Calculated properties

With ωB97M-V on a saddle from the learned potential OrbMol-v2, we obtain for the oxidative addition Pt(CH3)2(CO)2(g) + N2H4(g) → Pt(CH3)2(NH2)2(CO)2(g) (remark: not checked against measurements; DFT didn't confirm this saddle) a saddle-point electronic energy on the singlet PES relative to the reactant asymptote of 354.2 kJ mol⁻¹.